Computed values

pyrite-type AuSb2 was studied in PBEsol, where its average DOS within approximately ±0.4 eV of the Fermi level equals 0.405 states/eV per atom.
A Cl-for-S substitution (ClS) (next to 2 Pd and 1 Pt) in monoclinic PtPdTe2S2 in Pm (1 in 8) was studied in PET-OMat-S (machine-learned potential) (remark: doubtful: it includes the strain energy of another functional's geometry), where its substitution energy equals -0.4 eV.
Within PBE, MgAl2 in Fd-3m is found to have an average DOS within approximately ±0.4 eV of the Fermi level of 0.403 states/eV per atom.
tetragonal ThCo2As2(100) surface in P4/nmm (4.1 Å film) was studied in PBEsol, where its EA equals 3.9 eV.